Task: estimate the r2SCAN result for Al at the Σ9 (114)[1-10] symmetric tilt grain boundary in bcc Mo (one solute atom per 0.84 nm²) (remark: not checked against measurements).
Answer: solute energy at the fracture surface, left in place after cleavage, relative to substitutional solution in bulk Mo (negative = segregates) -1.15 eV

Task: estimate the r2SCAN result for Pd at the coincidence boundary between Mo (001) and TiN (001) (Γ = 1/0.79 atoms/nm², 8:9 interface supercell, twisted by 45°, TiN lattice strained -0.7% and -0.7%) (remark: not checked against measurements; an idealized interface, with no sites tried inside the TiN).
Answer: E_seg,FS (solute, bulk Mo substitutional site to Mo fracture surface, negative if bound) -2.00 eV